| Crystal | Space group | System | Method | Result |
|---|---|---|---|---|
| BaScAu | P4/nmm | (100) surface, 12.0 Å film | GGA-PBEsol | surface formation energy 0.80 J m⁻² |
| rhombohedral SrGe₂P₂ | R3̄m, no. 166 | Si dopant on a P site, site fraction 1/14 | r2SCAN+rVV10 | substitution energy 0.99 eV |